monoclinic MgSc6HfO12 (C2, monoclinic), -1.5% equibiaxial strain in (001) / PW91 / effective mass of electrons 0.80 m_0
cubic BaTiO3 (Pm-3m, cubic), -1% [001] uniaxial strain / GW (G0W0@PBE) / theoretical direct gap E_g,dir 3.155 eV; vs measured: unstrained BaTiO3 (Pm-3m): band gap = 3.41 eV (thermal gap from high-temperature equilibrium conductivity (above 600 C), conductivity minimum vs PO2)